HSE06 hybrid DFT gives O-vacancy defect near the interface of an amorphous Al2O3 film on amorphous In3GaZn2O8 (at a depth of 1.3 Å in amorphous In3GaZn2O8 from interface 1) (remark: one site in one model; one charge is only metastable; the glass itself may hold the carrier; a nearby site is lower; a lower state of another sort isn't counted; a lower structure may be missing; this method missed its lab check) an E_t − E_v (+2/0), a-In3GaZn2O8 of 2.75 eV.
HSE06 hybrid DFT gives oxygen vacancy with incorporated hydrogen near the interface between amorphous HfO2 and the amorphous In3GaZn2O8 beneath it (at a depth of 0.8 Å in amorphous HfO2 from interface 1) (remark: one site in one model; one charge is only metastable; the passivant doesn't stay bonded at the defect; the defect moves or rebonds away from this site; this method missed its lab check) an E_t − E_v (+3/+1), a-In3GaZn2O8 of 2.75 eV.